First-principles data

Task: estimate the PBEsol+DMFT result for PdSnSb (F-43m).
Answer: computed energy gap 0.00 eV

Task: estimate the r²SCAN+SOC result for ordered ZnS$_{0.75}$Te$_{0.25}$ (Cm) (remark: doubtful: it includes the strain energy of another functional's geometry).
Answer: E$_{form}$ -0.82 eV per atom

Task: estimate the vdW-DF3-opt2 result for Li$_2$CdGeSe$_2$Te$_2$ (C2).
Answer: computed energy gap 1.01 eV

Task: estimate the PBEsol result for Cs$_3$RbAu$_2$HCl (Pm).
Answer: Hill shear modulus 5.31 GPa, polycrystalline Young's modulus (Hill) 13.76 GPa, highest zone-center phonon frequency of the computed cell 458.8 cm-1, ΔE$_{mix}$ vs. P2/m Cs$_4$Au$_2$HCl and P2/m Rb$_4$Au$_2$HCl 4.016 meV atom⁻¹, Poisson's ratio (Voigt–Reuss–Hill average) 0.296 and polycrystalline longitudinal elastic wave velocity v$_l$ 1.958 km s⁻¹

Q: What does PBEsol+DMFT give for V$_2$W$_3$C$_5$ (Amm2)?
A: The maximum long-time d-shell magnetic moment in the paramagnetic phase is 0.173 μB, the largest instantaneous d-shell moment m$_{inst}$ is 1.739 μB and the quasiparticle mass enhancement factor m*/m$_b$ is 1.102.

Q: What does PET-MAD-S 1.6 (machine-learned potential) give for MgZrNi$_2$ (Fm-3m) (strained +1.5% in shear between [001] and [110])?
A: The strain-induced change in total energy is 0.512 meV atom⁻¹ and the shear stress is 0.756 GPa.

Task: estimate the MS2 result for NaLi$_2$P (Fm-3m).
Answer: hole effective mass m$_h$* harmonically averaged over directions 0.404 m0

Q: What does PET-OMat-S (machine-learned potential) give for In2Bi3SbTe2 (P1)?
A: The average volume per atom is 34.2 Å³/atom.